Simulation summary

amorphous In-Ga-O with In:Ga = 1:5, O atom (bonded to 3 Ga at 1.86 to 1.97 Å), defect-free quenched configuration #8; r²SCAN (remark: such values missed their lab check; a learned potential made the glass); ¹⁷O quadrupolar coupling constant C_Q: 5.52 MHz; EFG tensor asymmetry: 0.24
amorphous In-Ga-Zn oxide (In:Ga:Zn = 5:1:3), O atom (bonded to 2 In and 1 Zn; 3.99 Å from the defect) at interstitial H (charge -1; as a hydroxyl; nearest metals In at 2.5 Å, In at 2.6 Å, In at 2.6 Å, Ga at 2.7 Å and Zn at 3.0 Å); LAK on r2SCAN geometries (remark: such values missed their lab check; a learned potential made the glass; it may ionize in a larger cell; metals trap two of the electrons, and in HSE06 such forms are almost never as stable as charge +1); ¹⁷O quadrupolar coupling constant C_Q: 2.76 MHz
amorphous In-Ga-Zn-O (In:Ga:Zn = 1:2:1), O atom (bonded to 1 In and 2 Ga at 1.86 to 2.08 Å), defect-free quenched configuration #6; r²SCAN (remark: such values missed their lab check; a learned potential made the glass); ¹⁷O quadrupolar coupling constant C_Q: 4.73 MHz; EFG tensor asymmetry: 0.07
amorphous In-Ga-Zn-O (In:Ga:Zn = 1:3:6), O atom (bonded to 1 In, 1 Ga and 1 Zn; to 1 In, 1 Ga and 2 Zn without the defect; 2.62 Å from the defect) at an O vacancy holding one H (charge -1; as H on metal; the missing O was bonded to 3 In and 1 Zn; nearest metals In at 2.1 Å, Zn at 2.3 Å, In at 2.4 Å, In at 2.4 Å and In at 3.1 Å); r²SCAN (remark: such values missed their lab check; a learned potential made the glass; it may ionize in a larger cell; metals trap two of the electrons, and in HSE06 such forms are almost never as stable as charge +1); ¹⁷O quadrupolar coupling constant C_Q: 3.71 MHz; EFG tensor asymmetry: 0.27
amorphous In-Zn oxide (In:Zn = 1:2), O atom (bonded to 1 In and 3 Zn; 2.72 Å from the defect) at an O vacancy holding two H (charge 0; as two H on metals; the missing O was bonded to 1 In and 3 Zn; nearest metals Zn at 1.9 Å, Zn at 2.0 Å, In at 2.1 Å, Zn at 2.7 Å and Zn at 2.9 Å); HSE06 on r2SCAN geometries (remark: such values missed their lab check; a learned potential made the glass); ¹⁷O quadrupolar coupling constant C_Q: -3.35 MHz
amorphous Ga-Zn oxide (Ga:Zn = 1:1), O atom (bonded to 2 Ga and 2 Zn; 3.57 Å from the defect) at an O vacancy with one H 2.5 Å away (charge -1; as H on metal; the missing O was bonded to 1 Ga and 2 Zn; the metals nearest to the vacant site are Ga at 1.6 Å, Zn at 1.7 Å, Zn at 2.2 Å, Ga at 2.9 Å and Ga at 3.3 Å); LAK on r2SCAN geometries (remark: such values missed their lab check; a learned potential made the glass; metals trap two of the electrons); ¹⁷O quadrupolar coupling constant C_Q: -3.05 MHz
amorphous In-Ga-O with In:Ga = 3:1, O atom (bonded to 2 In and 1 Ga; 2.95 Å from the defect) at an O vacancy (charge 0; the missing O was bonded to 3 In; nearest metals In at 1.6 Å, In at 1.8 Å, In at 2.3 Å, Ga at 3.6 Å and In at 3.8 Å); HSE06 on r2SCAN geometries (remark: such values missed their lab check; a learned potential made the glass); ¹⁷O quadrupolar coupling constant C_Q: 6.59 MHz
amorphous In-Ga oxide (In:Ga = 2:1), O atom (bonded to 3 In and 1 Ga; 2.80 Å from the defect) at an O vacancy (charge +2; the missing O was bonded to 2 In and 1 Ga; nearest metals In at 2.0 Å, In at 2.1 Å, Ga at 2.4 Å, In at 2.9 Å and Ga at 3.4 Å); LAK on r2SCAN geometries (remark: such values missed their lab check; a learned potential made the glass; includes a lasting rearrangement of the glass); ¹⁷O quadrupolar coupling constant C_Q: -2.84 MHz
amorphous In-Ga-Zn-O (In:Ga:Zn = 5:1:6), O atom (neighbours Zn at 1.88 Å (which has 4 O), Zn at 1.95 Å (4 O), In at 2.14 Å (4 O); 2.34 Å from the defect) at an O vacancy with one H 2.6 Å away (charge -1; as H on metal; the missing O was bonded to 2 In and 2 Zn; the metals nearest to the vacant site are In at 1.6 Å, In at 1.9 Å, Zn at 2.6 Å, Zn at 2.7 Å and Zn at 2.9 Å); LAK on r2SCAN geometries (remark: such values missed their lab check; a learned potential made the glass; it may ionize in a larger cell; metals trap two of the electrons, and in HSE06 such forms are almost never as stable as charge +1); ¹⁷O quadrupolar coupling constant C_Q: 4.19 MHz; EFG tensor asymmetry: 0.27
low-density amorphous structure of InGaZnO4 at 5.53 grams per cubic centimetre, O atom (bonded to 1 Ga and 2 Zn; 3.67 Å from the defect) at interstitial H (charge +1; as a hydroxyl; nearest metals Ga at 2.3 Å, Zn at 2.3 Å, Zn at 2.7 Å, Ga at 2.8 Å and In at 3.0 Å); HSE06 on r2SCAN geometries (remark: such values missed their lab check; a learned potential made the glass); ¹⁷O quadrupolar coupling constant C_Q: 6.06 MHz
amorphous Ga-Zn oxide (Ga:Zn = 2:1), O atom (bonded to 2 Ga and 1 Zn; 2.65 Å from the defect) at interstitial H (charge +1; as a hydroxyl; nearest metals Ga at 2.3 Å, Ga at 2.6 Å, Ga at 2.7 Å, Ga at 3.1 Å and Ga at 3.3 Å); r²SCAN (remark: such values missed their lab check; a learned potential made the glass; includes a lasting rearrangement of the glass); ¹⁷O quadrupolar coupling constant C_Q: 5.35 MHz; EFG tensor asymmetry: 0.62
amorphous In-Ga-Zn oxide (In:Ga:Zn = 3:2:1), O atom (bonded to 2 In, 1 Ga and 1 Zn; 2.58 Å from the defect) at an O vacancy holding one H (charge +1; as H on metal; the missing O was bonded to 1 In, 2 Ga and 1 Zn; nearest metals Ga at 1.9 Å, In at 2.4 Å, Zn at 2.5 Å, Ga at 2.6 Å and Ga at 3.5 Å); LAK on r2SCAN geometries (remark: such values missed their lab check; a learned potential made the glass); ¹⁷O quadrupolar coupling constant C_Q: 1.54 MHz
amorphous In-Ga-Zn-O (In:Ga:Zn = 1:4:1), O atom (bonded to 2 Ga and 1 Zn; 3.99 Å from the defect) at an O vacancy holding one H (charge +1; as H on metal; the missing O was bonded to 3 Ga; nearest metals Ga at 1.8 Å, Ga at 2.0 Å, Ga at 2.5 Å, Ga at 3.4 Å and In at 3.6 Å); r²SCAN (remark: such values missed their lab check; a learned potential made the glass); ¹⁷O quadrupolar coupling constant C_Q: 5.66 MHz; EFG tensor asymmetry: 0.60
amorphous In-Zn-O with In:Zn = 2:1, O atom (bonded to 4 In; 3.76 Å from the defect) at an O vacancy (charge 0; the missing O was bonded to 3 In; nearest metals In at 1.9 Å, In at 2.0 Å, In at 2.5 Å, Zn at 3.0 Å and Zn at 3.1 Å); HSE06 on r2SCAN geometries (remark: such values missed their lab check; a learned potential made the glass); ¹⁷O quadrupolar coupling constant C_Q: 3.00 MHz
amorphous Ga-Zn oxide (Ga:Zn = 1:5), O atom (bonded to 2 Ga and 2 Zn; 2.78 Å from the defect) at an O vacancy holding two H (charge +2; as one H on metal and a hydroxyl; the missing O was bonded to 4 Zn; nearest metals Zn at 1.9 Å, Zn at 2.0 Å, Zn at 2.4 Å, Zn at 2.7 Å and Zn at 3.5 Å); r²SCAN (remark: such values missed their lab check; a learned potential made the glass); ¹⁷O quadrupolar coupling constant C_Q: -2.71 MHz; EFG tensor asymmetry: 0.77
amorphous In-Ga-O with In:Ga = 1:1, O atom (bonded to 1 In and 2 Ga; 3.29 Å from the defect) at an O vacancy (charge 0; the missing O was bonded to 1 In and 2 Ga; nearest metals In at 1.5 Å, Ga at 1.8 Å, Ga at 2.5 Å, Ga at 3.0 Å and Ga at 3.6 Å); HSE06 on r2SCAN geometries (remark: such values missed their lab check; a learned potential made the glass); ¹⁷O quadrupolar coupling constant C_Q: 6.38 MHz